silanol-terminated SiO<sub>2</sub>(101) in the α-cristobalite structure, α<sub>OH</sub> = 4.9 OH/nm² (single silanols only), reaction O-AlMe(OiPr)* → O-AlMe(OH)* + MeCH=CH2 (alkene elimination; following O-H* + AlMe2(OiPr) → O-AlMe(OiPr)* + CH4; the grafted Al is bonded to one O and one OH of the surface), 1.63 nm² surface cell by ωB97M-V//r2SCAN+rVV10 (remark: not checked against measurements) -> reaction energy including product desorption 1.43 eV, reaction energy including product desorption, at the best site found 0.89 eV, pre-desorption reaction energy (to adsorbed products) 0.90 eV, E<sub>des</sub> of the gaseous product 0.52 eV
reaction Ir(MeCp)(chd)* → Ir(cyclo[CH2CHCHCHCHCH])(MeCp)* + H* on Ir(111), chd: 1,3-cyclohexadiene by RPBE//rev-vdW-DF2 (remark: this method puts whole depositions too far uphill) -> ΔE<sub>rxn</sub> (species adsorbed separately) -1.20 eV
Mo(110): cyclo[C(CHCH)CHCHCHCH]* → cyclo[C(CCH)CHCHCHCH]* + H* by RPBE//rev-vdW-DF2 (remark: not checked against measurements) -> ΔE<sub>rxn</sub> (species adsorbed separately) -0.38 eV
cyclo[C(C(CH)(CH<sub>2</sub>))CH(O)CHC(C)CHCH]* → cyclo[C(C(C)(CH<sub>2</sub>))CH(O)CHC(C)CHCH]* + H* on Ru(0001) by r2SCAN+rVV10//rev-vdW-DF2 (remark: not checked against measurements) -> ΔE<sub>rxn</sub> (species adsorbed separately) -0.35 eV